otherwise H-covered Si(001)-2×1, reaction SiH2Cl2(g) → SiH2Cl* + Cl* (dissociative adsorption) at the two atoms of one dimer (bare Ge and bare Ge), 2.36 nm² cell / rev-vdW-DF2//r2SCAN+rVV10 (remark: not checked against measurements) / adsorption energy before reaction (negative if bound): -0.39 eV / reaction energy (from the separated reactants to the product): -1.44 eV
amorphous InGaZnO4 with a low mass density of 4.75 g cm⁻³, O atom (bonded to 2 In and 1 Zn; 2.98 Å from the defect) at an O vacancy holding one H (charge -1; as H on metal; the missing O was bonded to 2 In, 1 Ga and 1 Zn; nearest metals Zn at 2.1 Å, Ga at 2.2 Å, In at 2.6 Å, Ga at 3.2 Å and In at 3.2 Å) / r²SCAN (remark: such values missed their lab check; a learned potential made the glass; it may ionize in a larger cell; metals trap two of the electrons, and in HSE06 such forms are almost never as stable as charge +1; includes a lasting rearrangement of the glass) / quadrupole coupling C_Q of ¹⁷O: 5.88 MHz / field-gradient asymmetry η: 0.20
Pd(110)/wz-AlN(0001)/Pd(110) heterostructure under short-circuit conditions, 8 cation layers, fcc palladium pseudomorphic to the film, single ferroelectric domain, abrupt junctions / r2SCAN+rVV10 (remark: not checked against measurements) / out-of-plane polarization in the film's middle as a share of the bulk's: 98 %
cubic molybdenum [Im-3m], W impurity on the (110) surface, non-reconstructed (5 4 -1) slab, steps ∥ [1-11], 11.5 Å terraces, 8.1 Å of step per W atom / r2SCAN+rVV10 on rescaled PBEsol geometries (remark: not checked against measurements) / binding energy to the step (from its best terrace site to its best step site, positive if it gathers at steps): 0.13 eV / change in the step energy per length (on moving the W from the terrace to the step): -16 meV/Å / log10 of the ratio of its best step site's occupancy to its best terrace site's (dilute Boltzmann estimate at 25 °C): 2.3 / log10 of the ratio of its best step site's occupancy to its best terrace site's (dilute Boltzmann estimate at 200 °C): 1.4 / log10 of the ratio of its best step site's occupancy to its best terrace site's (dilute Boltzmann estimate at 400 °C): 1.0
gas-phase dissociation ZnCp⁻ → Zn + Cp⁻ / ωB97M-V//ωB97X-D3(BJ) (remark: not checked against measurements) / dissociation energy at 0 K: 0.68 eV
bare platinum(111), trichloro(cyclopentadienyl)hafnium adsorbed, slab cell with a surface area of 1.07 nm² / optB88-vdW//r2SCAN+rVV10 (remark: not checked against measurements; its electronic state is in doubt) / molecular adsorption energy (negative if bound): -1.52 eV
cyclo[C(CCH3)CHCH(O)CHCH] adsorbed on Ru(10-11) / optB88-vdW//rev-vdW-DF2 (remark: the same calculation in rev-vdW-DF2 missed its lab check) / formation energy (against CH4(g), H2O(g) and H2(g)): 5.40 eV
monoclinic hafnium oxide, pair made of a N interstitial defect and a H interstitial defect, total magnetization (μB): 0 for q = +2, 1 for q = +1, metastable minimum for q = +2 / HISS (remark: one charge is never the lowest (negative U); one vibration describes it poorly; the host also self-traps holes; from an extrapolated curve; such barriers missed their lab check, and real ones can be far lower) / Marcus capture barrier (hole capture at charge +1): 0.15 eV
diffusion of the Mo self-interstitial along the (112)[1-10] symmetric tilt grain boundary in C11b MoSi2 / r²SCAN (remark: not checked against measurements) / segregation energy from the same defect in bulk MoSi2 (negative if bound): -5.93 eV
bare copper(111), reaction Ru(EtCp)(NC4H4) → C11H12NRu* + H* (by C-H scission; Ru(EtCp)(NC4H4) = (ethylcyclopentadienyl)(pyrrolyl)ruthenium), slab cell with a surface area of 0.88 nm² / RPBE//r2SCAN+rVV10 (remark: not checked against measurements) / reaction energy (from the separated reactants to the adsorbed products, with the surface annealed): 1.29 eV
reaction HfCl(OH)3(g) → HfCl(OH)2(g) + OH(g) / B2GP-PLYP-D3(BJ)//ωB97X-D3(BJ) (remark: not checked against measurements) / bond dissociation energy at 0 K: 5.72 eV
CH4 adsorbed on bare anatase TiO2(101), coverage 0.86 per nm², intact / RPA@PBEsol//r2SCAN+rVV10 / adsorption energy (negative if bound): -0.16 eV
elementary step CH3NH2* + * → CH3* + NH2* on Ir(111) / harmonic transition-state theory on RPBE//rev-vdW-DF2 (remark: a stray imaginary mode, so a lower structure may lie near) / log10 of the forward rate constant in s⁻¹ (200 °C): -13.6 / log10 of the forward rate constant in s⁻¹ (300 °C): -8.8 / log10 of the forward rate constant in s⁻¹ (400 °C): -5.4 / log10 of the backward rate constant in s⁻¹ (300 °C, per site at unit coverages): -7.0 / log10 of the reaction probability per collision from the gas (300 °C): -20.0
single Ru adatom on a free-standing pristine 1H-WS2 monolayer / HSE06+rVV10 on r2SCAN+rVV10 geometries (remark: not checked against measurements; assumes that the spin changes freely) / barrier to pass through the sheet from where it lands: 4.00 eV
gas-phase unimolecular decomposition of the TaCl4(NSi2H6) cation to the TaCl4 cation and neutral NSi2H6 / ωB97M-V//ωB97X-D3(BJ) (remark: not checked against measurements) / dissociation energy at 0 K: 1.72 eV
CH3OH(ads) → CH3O(ads) + H(ads) on NiSi(010) (Ni/Si termination, b < a < c) / harmonic transition-state theory on RPBE//rev-vdW-DF2 / log10 of the forward rate constant in s⁻¹ (200 °C): 12.2 / log10 of the forward rate constant in s⁻¹ (300 °C): 12.3 / log10 of the forward rate constant in s⁻¹ (400 °C): 12.4 / log10 of the backward rate constant in s⁻¹ (300 °C, per site at unit coverages): 3.1 / log10 of the reaction probability per collision from the gas (300 °C): -2.3
the aqueous oxidation of the Ga-As bond of Ga(OH)2(H2O)-AsH2 (a cluster model of GaAs) by HO2⁻, 3 further explicit waters, etchant at 1 mol/L, multistep oxidation / PBE0-D3(BJ)/SMD//B3LYP-D4 (remark: this method missed its lab check; leaves out a competing branch in which the oxidant splits; B3LYP-D4 and ωB97M-V disagree, so the saddle may be misplaced; the metal has fewer neighbors than in many solids, so may react far more easily than its film; the metal may hold too few waters; ωB97M-V's barriers on metals are below measured ones) / Gibbs energy barrier at 25 °C (largest rise from the reactants or any minimum reached first): 80.5 kJ/mol / log10 of the Eyring rate per bond in s⁻¹ (25 °C, 1 mol/L of etchant): -1.3
amorphous Al2O3 with 7.2 OH/nm², reaction [C6H6N]* + MoOF4 → F* + [C6H6N]MoOF3 at a full inhibitor layer of aniline (bound by aniline + OH* → C6H6N* + H2O; 4.5 per nm²), less one molecule per cell,, slab cell with a surface area of 1.11 nm² / optB88-vdW//r2SCAN+rVV10 (remark: not checked against measurements; one patch of a glass that a learned potential made; the slab has a lower form) / reaction energy (from the separated reactants to the separated products): -0.09 eV
α-cristobalite SiO2(101) with 4.9 single silanols per nm², reaction O-H* + Si(OEt)4 → O-Si(OEt)3* + EtOH (first ligand exchange), 1.63 nm² cell / r2SCAN+rVV10 / zero-point correction to the activation barrier (from the adsorbed state): -0.08 eV / zero-point correction to the transition-state energy (relative to the separated reactants): -0.08 eV / zero-point correction to the adsorption energy before reaction: 0.00 eV / zero-point correction to the reaction energy (from the separated reactants to the separated products): 0.00 eV
polar orthorhombic (Pca21) ZrO2 with Nb on 12.5% of the cation sites and compensating vacancies on 3.12% of the cation sites, stress-free, one quasi-random Zr27Nb4O64 cell, uniform polarization reversal with oxygen crossing the cation planes, through Pbcm / LDA (remark: the same calculation in r2SCAN+rVV10 missed its lab check; real films switch at far lower fields) / intrinsic coercive field from the path's steepest slope (forward): 16.4 MV/cm / intrinsic coercive field from the path's steepest slope (backward): 18.0 MV/cm
bare wurtzite ZnO(10-10), reaction Zn* + 2 Hacnac(g) → Zn vacancy holding 2 H + Zn(acnac)2(g) (acnac = 4-iminopent-2-en-2-olate) at a top Zn atom (originally bonded to 3 O), 1.34 nm² cell / r2SCAN+rVV10 (remark: this method missed its lab check on which materials etch) / overall reaction energy per atom removed: -0.77 eV
gas-phase ion-pair dissociation e⁻ + TaHCl → TaH⁺ + Cl⁻ + e⁻ / r2SCAN-D4//ωB97X-D3(BJ) (remark: not checked against measurements; a ground state's spin is unsure) / thermochemical threshold energy at 0 K: 8.63 eV
clean (110)-oriented GaSb surface, surface Ga atom (bonded to 3 Sb; 0.8 Å below the surface's top heavy atom; one of 6 alike) / PBEsol ΔSCF on r2SCAN+rVV10 geometries (remark: the substrate's Ga line converged slowly; less sure, as electrons probably drifted into a level that the hole pulls down) / core-level Ga 2p3/2 binding-energy shift (relative to the substrate's own line): 0.19 eV
three-coordinated Si defect (2 × Si, 1 × O neighbors) near the interface of Si(001) with HfSiO4, 0.6 Å deep in Si, interface 2, bottom Si(001)/HfSiO4 interface / HISS (remark: one site in one model; a nearby site is lower; a lower state of another sort isn't counted; the same calculation in HSE06 failed its lab check) / effective correlation energy U (charge 0): 0.97 eV